DFT (r2SCAN) run on La4Rh4AgAu [#12] finished: density of states within about 0.4 eV of the Fermi energy = 0.584 states/eV per atom, GH = 16.61 GPa, polycrystalline Young's modulus (Hill) = 46.72 GPa, ω_max(Γ) of the simulation cell = 166.8 cm-1, ΔH_mix relative to La2Rh2Au (Cmmm) and La2Rh2Ag (Cmmm) = 0.286 meV atom⁻¹, Poisson's ratio (Voigt–Reuss–Hill average) = 0.406
DFT-PBEsol run on BaCuZnAl [#160] finished: density of states within about 0.2 eV of the Fermi energy = 0.596 states/eV per atom, average vF = 4.554 10⁵ m/s, GH = 23.43 GPa, polycrystalline Young's modulus (Hill) = 60.70 GPa, elastic stiffness constant C11 = 119.4 GPa, elastic stiffness constant C12 = 36.13 GPa